Calculated properties

crystal	symmetry	system	theory	remark	result
gaseous Hf(CF3)(OMe)3	-	name: trimethoxo(trifluoromethyl)hafnium	ωB97M-V//ωB97X-D3(BJ)	not checked against measurements	vertical ionization energy 10.22 eV; adiabatic ionization energy (the cation is rearranged) 8.72 eV
clean (-111)-oriented monoclinic HfO2 surface	-	C atom (bonded to O and 2 C) of intact adsorbed acetylacetone (enol), θ = 0.76 nm⁻²	PBEsol ΔSCF on r2SCAN+rVV10 geometries	its lab check passed, but had no case like this; at best metastable, as a reacted form is lower	core-level C 1s binding energy (from the vacuum level of the adsorbate-free surface, calibrated to one measured line) 291.81 eV
diamond-cubic germanium	Fd-3m	interstitial Be diffusion, path: the lowest for long-range travel, charge +2	DFT-HSE06	-	migration barrier 0.11 eV
loss of Cl⁻ from gaseous PtCl(CO)⁻ to give Pt(CO)	-	-	ωB97M-V//ωB97X-D3(BJ)	not checked against measurements; includes a large, rough spin-orbit shift; unsure, as CCSD(T) disagrees	dissociation energy at 0 K 3.05 eV
amorphous SiO2 with 4.1 OH per nm²	-	etch step (*O)2SiF2 + HF(g) → (*O)SiF3 + *OH (HF breaking the Si-O back bond), at a site where one Si atom starts bonded to F at 1.58, F at 1.58, O at 1.59, O at 1.61 Å, 1.45 nm² cell	transition-state theory on rev-vdW-DF2//r2SCAN+rVV10	r2SCAN+rVV10 missed its lab check on barriers; one patch of a glass that a learned potential made; one site of one small amorphous model; the surface is metastable, as it has a lower form	log10 of the rate of crossing the barrier in s⁻¹ (from the gas at 1 Torr, per free site, 25 °C) -5.0; log10 of the rate of crossing the barrier in s⁻¹ (from the gas at 1 Torr, per free site, 250 °C) -1.8; log10 of the rate of crossing the barrier in s⁻¹ (from the gas at 1 Torr, per free site, 600 °C) -0.1; log10 of the rate constant of crossing the barrier in s⁻¹ (from the adsorbed state, 25 °C) 1.5; log10 of the rate constant of crossing the barrier in s⁻¹ (from the adsorbed state, 250 °C) 6.2
single gas-phase pair of neutral B and Mg atoms	-	energies in the center-of-mass system, collision at zero impact parameter, lowest state found	scalar-relativistic LDA	not checked against measurements	distance of closest approach (at 1000 eV) 0.2468 Å; distance of closest approach (at 3000 eV) 0.1329 Å
Si–O bond scission in aqueous Si(OH)3-OSiH3, a molecular model of SiO2, by H2O with the aid of H2SO4	-	3 additional explicit water molecules, 1 M preassociated etchant, associative pathway	ωB97M-V/SMD//B3LYP-D4	this method missed its lab check	gas-phase electronic part of the Gibbs energy barrier at 25 °C -58.5 kJ/mol; continuum solvation part of the Gibbs energy barrier at 25 °C 65.4 kJ/mol; zero-point part of the Gibbs energy barrier at 25 °C 10.3 kJ/mol; thermal enthalpy part of the Gibbs energy barrier at 25 °C -1.4 kJ/mol; entropic (-TΔS) part of the Gibbs energy barrier at 25 °C 56.8 kJ/mol
amorphous gallium zinc oxide with an atomic Ga:Zn ratio of 5:1	-	Ga atom (neighbours O at 1.83, 1.83, 1.89 and 1.92 Å; nearest metal Zn at 2.85 Å; 4.58 Å from the defect) at an O vacancy holding one H (charge 0; as H on metal; the missing O was bonded to 3 Ga; nearest metals Ga at 1.3 Å, Ga at 1.7 Å, Ga at 2.8 Å, Ga at 3.3 Å and Ga at 3.5 Å)	LAK on r2SCAN geometries	a learned potential made the glass; this form is never the stable one in HSE06	net s spin on the atom (in its PAW sphere) 0.004 electrons; net p spin on the atom (in its PAW sphere) 0.005 electrons; net d spin on the atom (in its PAW sphere) 0.001 electrons